DFT results

crystal & symmetry & case & functional & remark & result \\
\hline
Ge$_5$C$_3$ & Amm2 & - & vdW-DF & doubtful: it includes the strain energy of another functional's geometry & ΔE$_f$ 0.9 eV atom⁻¹ \\
LiVF$_5$ & C2/c & magnetic ordering: ferromagnetic & DFT (PBE) & - & maximum atom-resolved spin moment 0.940 μ_B \\
ZrNiSi2 & Pmn21 & - & DFT (PBE) & - & crystallographic density D$_x$ 5.906 g cm⁻³; avg. NN distance r$_{NN}$ 2.467 Å; unit-cell edge length a 3.881 Å; lattice constant b 5.714 Å; c 5.226 Å; average distance from the Zr site to its 16 nearest neighbors 3.046 Å \\
HfV2O6 & C222 & -1% biaxial strain in the (100) plane & vdW-DF-C09 & - & magnetic moment per atom 0.2 Bohr magnetons per atom \\
RuWO5 & Amm2 & +2.25% biaxial strain in the (010) plane & DFT (PBE) & - & electronic DOS in a window of about ±0.2 eV centered on the Fermi energy 0.304 states/eV per atom \\
D022 TiAl$_3$ & - & - & DFT (PBE) & doubtful: it includes the strain energy of another functional's geometry & ΔE relative to C2/m -243.5 meV/atom \\
Ga$_2$AlAs$_2$Sb & Imm2 & - & DFT-LDA & - & theoretical E$_g$ 0.5 eV \\
IrCo & R-3m & -2.4% biaxial strain parallel to (0001), zero out-of-plane strain & DFT (PBE) & - & electronic DOS in a window of about ±0.4 eV centered on the Fermi energy 1.210 states/eV per atom; maximum atom-resolved spin moment 1.376 μ_B \\
Zn$_5$S$_3$Te$_2$ & R3m & uniaxial [11-20] strain of -3% & DFT-LDA & - & theoretical E$_g$ 0.0 eV \\
WMoTe4 & P-3m1 & - & r2SCAN+rVV10 & - & theoretical E$_g$ 0.8 eV \\
In$_3$PAs$_2$ & P6$_3$mc & - & PET-OMat-S+D3(BJ) (machine-learned potential) & - & elastic stiffness constant C$_{44}$ 22.28 GPa \\
Al$_2$TeS & Fmmm & external pressure of 3 GPa & PET-OMAD-S (machine-learned potential) & - & V/N 22 Å3/atom \\